RPBE//rev-vdW-DF2 predicts that the reaction Rh(acac)(cod)(g) + 3/4 CH3OH(g) → Rh(s) + CH2CO(g) + 5 C2H4(g) + 7/4 CO(g) (acac: acetylacetonate, cod: 1,5-cyclooctadiene) (remark: this method missed its lab check, putting depositions too far uphill) has a ΔE<sub>el</sub> for the reaction of 4.20 eV, a Δ<sub>r</sub>G at 200 °C, p<sub>i</sub> = 1 bar for every gas of -1.35 eV, a Δ<sub>r</sub>G at 300 °C, p<sub>i</sub> = 1 bar for every gas of -2.38 eV and a Δ<sub>r</sub>G at 400 °C, p<sub>i</sub> = 1 bar for every gas of -3.39 eV.
r²SCAN gives an In atom (bonded to 6 O; 3.74 Å from the defect) at interstitial H (charge -1; as H on metal; nearest metals In at 1.9 Å, In at 2.1 Å, In at 3.6 Å, In at 3.7 Å and In at 3.8 Å) in amorphous In-Zn oxide (In:Zn = 2:1) (remark: such values missed their lab check, which had only other elements; a learned potential made the glass; usually not the lowest form at this charge; the sign means little, as η is near 1) a ¹¹⁵In quadrupolar coupling constant C_Q of 217 MHz and an EFG tensor asymmetry of 0.90.
LAK ΔSCF on r2SCAN geometries predicts that a Ga atom (neighbours O at 1.78, 1.86 and 1.90 Å; H at 1.60 Å; nearest metal Zn at 3.02 Å; 1.6 Å from the defect) at an O vacancy holding one H (charge +1; as H on metal; the missing O was bonded to 2 In and 2 Ga; nearest metals Ga at 1.9 Å, In at 2.2 Å, Ga at 2.6 Å, In at 2.8 Å and In at 3.5 Å) in amorphous phase of InGaZnO<sub>4</sub> (270 K/ps quench) (remark: not checked against measurements; a learned potential made the glass; without the cell's charged background, about 0.2 eV higher per unit of positive charge) has a ΔBE(Ga 2p) relative to the Ga mean in the defect-free film of -0.48 eV.
B2GP-PLYP-D3(BJ)//ωB97X-D3(BJ) predicts that the gas-phase dissociative ionization e⁻ + AlMe2(OEt) → AlMe(OEt)⁺ + CH3 + 2 e⁻ (remark: not checked against measurements) has a thermodynamic threshold energy at 0 K of 9.70 eV.
r2SCAN+rVV10 predicts that a C atom (in a molecule with no bond to the surface; bonded to 3 H and C) of intact adsorbed EtOH on α-cristobalite SiO<sub>2</sub> (101) with a trimethylsiloxy grafting density of 2.4 nm⁻² and a surface OH density of 2.4 nm⁻² (0.61 nm⁻² coverage) (remark: one of several forms of this termination) has a d(C–H) of 1.09 Å, a C-C bond distance of 1.51 Å and a height above the topmost non-hydrogen atom of the adsorbate-free surface of 0.1 Å.
harmonic transition-state theory on RPBE//rev-vdW-DF2 gives c-[CCCH(O)CHCHCH]* + O* → c-[CCCCH(O)CHCH]* + OH* on Mo(321) a log10 of the forward reaction rate per site in s⁻¹ at unit coverages and 200 °C of -7.6, a log10 of the forward reaction rate per site in s⁻¹ at unit coverages and 300 °C of -4.0, a log10 of the forward reaction rate per site in s⁻¹ at unit coverages and 400 °C of -1.4 and a log10 of the reverse rate coefficient in s⁻¹ per surface site at 300 °C, for unit coverages of the reacting species of 1.7.
r2SCAN + transition-state theory with r2SCAN vibrations gives TiSi<sub>2</sub> in Fddd (0.2 at.% Si-rich, lattice parameters ordered a < b < c) (remark: this method missed its lab check on diffusion in compounds; leaves out a mechanism that could be faster; a lower path may exist) an E<sub>a</sub>(D<sub>f</sub>.u., ∥ b, 300 °C) for net transport of whole formula units, non-tracer of 4.30 eV, a base-10 logarithm of the formula-unit diffusion coefficient for net, non-tracer transport along [010], in cm²/s, at 100 °C of -59.6, a base-10 logarithm of the formula-unit diffusion coefficient for net, non-tracer transport along [010], in cm²/s, at 300 °C of -39.3, a base-10 logarithm of the formula-unit diffusion coefficient for net, non-tracer transport along [010], in cm²/s, at 400 °C of -33.7, a D<sub>0</sub>,b(formula unit), net transport, not tracer of 0.03 cm²/s and a ΔV* of the net-transport diffusivity of whole formula units (not tracer), along b of 1.31 atomic volumes.
HSE06 predicts that an O vacancy with added 2 F near the interface of amorphous HfO2 on amorphous InGaZn4O7 (2.7 Å into the amorphous InGaZn4O7 from interface 1) (remark: one site in one model) has a total spin magnetic moment (q = 0) of 0.00 μB.
optB88-vdW//rev-vdW-DF2 predicts that the reaction AlH2(acac)* → AlH(acac)* + H* on Ir(111) (acac: acetylacetonate) (remark: this method puts whole depositions too far uphill; a bond is so stretched that an adsorbate may be little more than its pieces) has an energy change of the surface reaction, each species adsorbed on its own of -0.06 eV.
r2SCAN+rVV10 predicts that SiF<sub>4</sub> on an amorphous Al<sub>2</sub>O<sub>3</sub> film surface with [OH] = 7.2 nm⁻² (molecular adsorbate, areal density 0.90 nm⁻²) (remark: not checked against measurements; one small patch, and a learned potential made the glass; the surface is metastable, as it has a lower form; a bond of the surface opens) has an E<sub>slab</sub>+ads − E<sub>slab</sub> − E<sub>ads</sub>,free of -1.22 eV.
harmonic transition-state theory on optB88-vdW//rev-vdW-DF2 predicts that the Ru(PF<sub>3</sub>)<sub>5</sub>* fragmentation step giving Ru(PF<sub>3</sub>)<sub>4</sub>* + PF<sub>3</sub>* on an Ru(0001) slab (remark: the same calculation in rev-vdW-DF2 missed its lab check on barriers; the saddle is mainly another motion than the bond's breaking) has a decadic logarithm of the forward rate coefficient in s⁻¹ at 200 °C of 7.1, a decadic logarithm of the forward rate coefficient in s⁻¹ at 300 °C of 7.8, a decadic logarithm of the forward rate coefficient in s⁻¹ at 400 °C of 8.3, a log10 of the reverse rate coefficient in s⁻¹ per surface site at 300 °C, for unit coverages of the reacting species of -15.0 and a log₁₀ of the surface reaction probability per collision from the gas phase at 300 °C of -4.1.
PBE0-D3(BJ)//ωB97X-D3(BJ) gives the product complex of the gas-phase ligand exchange MoO2Cl2 + Si2H6 → MoH(O)2Cl + SiH3SiH2Cl (singlet) (remark: not checked against measurements) an enthalpy at 298 K with respect to the infinitely separated reactants of 26.9 kJ mol⁻¹.
PBEsol (partly with r2SCAN force constants) + T-matrix and Boltzmann transport gives the Fe<sub>Ga</sub> defect in GaN (defect density 1e20 cm-3, +1 charge state, 4 unpaired spins, electron-phonon scattering not included) (remark: the same calculation in r2SCAN missed its lab check on dopants that give free carriers; the defect's scattering is probably a little low; leaves out scattering by the defect's spin or reorientation; from a small supercell, whose images affect the defect strongly; sensitive to a small gap between the defect's levels) a lattice thermal conductivity perpendicular to the c axis at 300 K of 115 W/mK and a c-axis lattice thermal conductivity κ<sub>L</sub> at 300 K of 103 W/mK.
r2SCAN+rVV10 gives a free-standing (101) slab of tetragonal (P42/nmc) Hf<sub>0.5</sub>Zr<sub>0.5</sub>O<sub>2</sub> with 5 cation layers (layered order with alternate Hf and Zr planes, 3.6 × 3.6 × 5.2 Å reference cell for indices, +3% biaxial lattice strain, no surface passivation) (remark: not checked against measurements; it may have no barrier to the lower form; only metastable) an E<sub>surf</sub> (mean of both faces, relative to the equally strained crystal) of 1.62 J m-2, a formation energy from unstrained monoclinic (P21/c) bulk of 618.8 meV per cation, an energy relative to the most stable structure found for this film of 19 meV per cation and a vacuum level offset ΔE<sub>vac</sub> (positive polar face minus negative polar face) of -0.11 eV.
ωB97M(2)//PBE0-D3(BJ) predicts that the gas-phase reaction SiH2(NMe2)2 → SiH3(NMe2) + MeN=CH2 (remark: not checked against measurements) has a ΔH‡ (298 K), one step of 296.9 kJ mol⁻¹.
r2SCAN+rVV10 gives polar orthorhombic (Pca21) Hf0.25Zr0.75O2 with uncompensated vacancies on 3.12% of the O sites (stress-free, one quasi-random Zr24Hf8O62 cell, uniform polarization reversal through the tetragonal structure) a mean anion displacement between the two polarization states, relative to the cations of 0.611 Å and a path-averaged dynamical charge of the anion of -1.97 e.